Relaxed structures from a DFT study of the etch step (*Ge)(*GeH)GeCl2 + HCl(g) → (*GeH)GeCl3 + *GeH (HCl breaking the Ge-Ge back bond; once the site has reacted with 1 HCl) on Ge(110), with one H on each top Ge atom

They can include metastable forms, forms that only their symmetry keeps from distorting, and reference structures, such as a clean host or a free molecule. Many lattices were held, and may come from another functional. Learned potentials proposed many of the starting structures, and made any amorphous part.

A slab (3 Cl, 60 Ge and 25 H atoms), relaxed in r2SCAN+rVV10 with the first 24 atoms held:
88
Lattice="11.9997 0 0 0 11.3135 0 0 0 27.5" pbc="T T F"
H 2 0.518 6
H 6 0.518 6
H 10 0.518 6
H 0 3.724 6
H 4 3.724 6
H 8 3.724 6
H 2 6.175 6
H 6 6.175 6
H 10 6.175 6
H 0 9.381 6
H 4 9.381 6
H 8 9.381 6
Ge 2 1.414 7.253
Ge 6 1.414 7.253
Ge 10 1.414 7.253
Ge 0 2.828 7.253
Ge 4 2.828 7.253
Ge 8 2.828 7.253
Ge 2 7.071 7.253
Ge 6 7.071 7.253
Ge 10 7.071 7.253
Ge 0 8.485 7.253
Ge 4 8.485 7.253
Ge 8 8.485 7.253
Ge 2.01 0.006 9.235
Ge 7.989 4.233 9.23
Ge 11.997 4.242 9.227
Ge 2.005 5.648 9.23
Ge 5.995 5.657 9.235
Ge 9.993 5.659 9.237
Ge 0.019 9.912 9.223
Ge 4.004 9.907 9.246
Ge 7.988 9.909 9.233
Ge 10.001 11.294 9.221
Ge 5.999 0.016 9.287
Ge 4.006 4.226 9.253
Ge 9.999 1.377 11.214
Ge 8.014 2.805 11.214
Ge 11.989 2.796 11.195
Ge 2.011 7.066 11.216
Ge 5.985 7.083 11.221
Ge 10.017 7.157 11.174
Ge 0.03 8.519 11.219
Ge 7.978 8.515 11.235
Ge 1.997 1.381 11.255
Ge 3.996 2.795 11.256
Ge 3.99 8.502 11.25
Ge 5.996 1.388 11.366
Ge 11.977 4.271 13.118
Ge 8.119 4.37 13.062
Ge 10.069 5.786 13.149
Ge 4.038 4.203 13.243
Ge 2.005 5.596 13.163
Ge 6.037 5.622 13.167
Ge 9.988 11.305 13.232
Ge 3.937 9.812 13.336
Ge 7.996 9.87 13.287
Ge 11.99 9.883 13.255
Ge 1.979 11.31 13.285
Ge 5.95 11.214 13.405
H 6.819 2.367 14.789
Ge 11.95 2.926 15.109
Ge 8.196 3.056 15.054
Ge 1.88 1.496 15.216
Ge 10.017 1.481 15.156
Ge 1.922 6.933 15.161
Ge 6.021 6.964 15.17
Ge 10.006 7.08 15.219
Ge 3.952 8.221 15.216
Ge 0.014 8.44 15.225
Ge 7.975 8.409 15.234
Ge 3.9 2.868 15.309
Ge 5.537 1.052 15.637
H 8.044 3.905 16.327
H 11.929 3.832 16.363
H 1.875 6.007 16.4
H 6.059 6.032 16.406
H 10.022 6.089 16.406
H 1.65 0.657 16.483
H 10.032 0.66 16.457
H 3.86 3.807 16.536
H 0.089 9.331 16.486
H 7.913 9.31 16.484
H 3.92 8.886 16.591
Cl 4.24 11.203 17.013
Cl 7.127 1.066 17.211
H 8.591 10.754 18.275
Cl 9.589 10.139 18.809

A slab (3 Cl, 60 Ge and 25 H atoms), relaxed in r2SCAN+rVV10 with the first 24 atoms held:
88
Lattice="11.9997 0 0 0 11.3135 0 0 0 27.5" pbc="T T F"
H 2 0.518 6
H 6 0.518 6
H 10 0.518 6
H 0 3.724 6
H 4 3.724 6
H 8 3.724 6
H 2 6.175 6
H 6 6.175 6
H 10 6.175 6
H 0 9.381 6
H 4 9.381 6
H 8 9.381 6
Ge 2 1.414 7.253
Ge 6 1.414 7.253
Ge 10 1.414 7.253
Ge 0 2.828 7.253
Ge 4 2.828 7.253
Ge 8 2.828 7.253
Ge 2 7.071 7.253
Ge 6 7.071 7.253
Ge 10 7.071 7.253
Ge 0 8.485 7.253
Ge 4 8.485 7.253
Ge 8 8.485 7.253
Ge 2.006 0.006 9.235
Ge 10.003 -0.001 9.238
Ge 7.999 4.247 9.233
Ge 11.997 4.245 9.235
Ge 1.997 5.655 9.241
Ge 5.997 5.654 9.237
Ge 10 5.659 9.235
Ge 0.01 9.904 9.234
Ge 3.999 9.898 9.236
Ge 8.001 9.899 9.236
Ge 6.001 11.31 9.228
Ge 3.998 4.241 9.253
Ge 1.998 1.419 11.229
Ge 6.01 1.404 11.218
Ge 9.998 1.417 11.23
Ge 8.001 2.835 11.226
Ge 11.998 2.836 11.234
Ge 2 7.051 11.248
Ge 5.993 7.065 11.23
Ge 10.011 7.085 11.218
Ge 0.007 8.493 11.229
Ge 3.992 8.477 11.229
Ge 7.996 8.481 11.231
Ge 4.012 2.815 11.258
Ge 9.968 0.001 13.222
Ge 0.003 4.228 13.248
Ge 8.037 4.281 13.195
Ge 10.03 5.689 13.213
Ge 3.988 9.879 13.227
Ge 7.988 9.883 13.233
Ge 11.98 9.91 13.222
Ge 1.995 11.299 13.201
Ge 5.984 11.273 13.173
Ge 4.062 4.233 13.269
Ge 2.017 5.633 13.264
Ge 6.036 5.683 13.252
H 5.95 0.872 14.411
Ge 1.899 1.356 15.199
Ge 9.918 1.405 15.209
Ge 11.925 2.765 15.207
Ge 1.987 7.1 15.219
Ge 5.999 7.099 15.238
Ge 10.004 7.097 15.207
Ge 3.991 8.476 15.221
Ge 8.001 8.479 15.227
Ge 11.994 8.492 15.199
Ge 8.149 3.05 15.272
Ge 3.621 3.058 15.406
H 6.76 2.467 15.559
H 2.928 4.167 16.246
H 1.914 0.437 16.438
H 8.501 4.057 16.381
H 9.908 0.515 16.473
H 11.972 3.65 16.476
H 1.95 6.243 16.505
H 5.994 6.17 16.475
H 10.028 6.187 16.458
H 0.001 9.398 16.454
H 3.978 9.393 16.465
H 8.021 9.399 16.47
Cl 5.931 0.374 17.314
Ge 4.877 2.268 17.369
Cl 6.171 3.664 18.385
Cl 3.281 1.927 18.796

A slab (3 Cl, 60 Ge and 25 H atoms), relaxed in r2SCAN+rVV10 with the first 24 atoms held:
88
Lattice="11.9997 0 0 0 11.3135 0 0 0 27.5" pbc="T T F"
H 2 0.518 6
H 6 0.518 6
H 10 0.518 6
H 0 3.724 6
H 4 3.724 6
H 8 3.724 6
H 2 6.175 6
H 6 6.175 6
H 10 6.175 6
H 0 9.381 6
H 4 9.381 6
H 8 9.381 6
Ge 2 1.414 7.253
Ge 6 1.414 7.253
Ge 10 1.414 7.253
Ge 0 2.828 7.253
Ge 4 2.828 7.253
Ge 8 2.828 7.253
Ge 2 7.071 7.253
Ge 6 7.071 7.253
Ge 10 7.071 7.253
Ge 0 8.485 7.253
Ge 4 8.485 7.253
Ge 8 8.485 7.253
Ge 2.008 0.005 9.236
Ge 10.003 -0.001 9.238
Ge 7.996 4.244 9.234
Ge 11.996 4.244 9.236
Ge 1.996 5.655 9.24
Ge 5.996 5.654 9.237
Ge 9.997 5.657 9.236
Ge 0.009 9.904 9.233
Ge 4 9.895 9.241
Ge 8.002 9.899 9.236
Ge 6.002 11.31 9.232
Ge 3.997 4.24 9.253
Ge 2.001 1.417 11.232
Ge 6.011 1.402 11.225
Ge 10 1.414 11.232
Ge 0.001 2.834 11.236
Ge 8.003 2.831 11.227
Ge 1.999 7.052 11.248
Ge 5.993 7.066 11.232
Ge 10.01 7.083 11.221
Ge 0.006 8.492 11.227
Ge 3.992 8.478 11.237
Ge 7.996 8.482 11.232
Ge 4.014 2.816 11.261
Ge 9.971 0 13.225
Ge 8.036 4.277 13.197
Ge 10.03 5.684 13.217
Ge 3.991 9.879 13.236
Ge 7.991 9.882 13.235
Ge 11.982 9.907 13.222
Ge 1.997 11.297 13.205
Ge 5.988 11.273 13.185
Ge 0.004 4.225 13.25
Ge 4.064 4.239 13.268
Ge 2.017 5.635 13.263
Ge 6.038 5.686 13.253
H 5.956 0.863 14.43
Ge 1.902 1.356 15.201
Ge 9.918 1.406 15.211
Ge 11.926 2.764 15.212
Ge 1.99 7.098 15.222
Ge 6.005 7.101 15.24
Ge 10.011 7.092 15.211
Ge 3.994 8.474 15.229
Ge 8.01 8.477 15.229
Ge 11.998 8.491 15.201
Ge 8.143 3.045 15.276
Ge 3.618 3.067 15.403
H 6.758 2.455 15.571
H 2.901 4.176 16.224
H 1.926 0.44 16.442
H 8.495 4.055 16.382
H 9.905 0.513 16.472
H 11.974 3.651 16.479
H 1.951 6.238 16.506
H 5.999 6.169 16.476
H 10.036 6.184 16.464
H 0.006 9.398 16.456
H 3.979 9.387 16.475
H 8.027 9.396 16.473
Cl 5.877 0.389 17.355
Ge 4.851 2.298 17.388
Cl 6.164 3.678 18.4
Cl 3.235 1.994 18.802
